* [SnCl4(OH)2]²⁻ dianion in the aqueous phase, octahedral, singlet: B3LYP-D4/C-PCM with no outer waters shortest Sn–Cl bond length 2.501 Å, largest tin–chlorine bond distance 2.537 Å, Sn–OH distance 2.053 Å